Q: What does r2SCAN+rVV10 give for a surface Hf atom (bonded to 6 O; 2.1 Å below the surface's top heavy atom) of bare a-HfO2 (remark: one small patch, and a learned potential made the glass)?
A: The shortest Hf-O bond distance is 1.97 Å and the longest Hf–O bond length is 2.52 Å.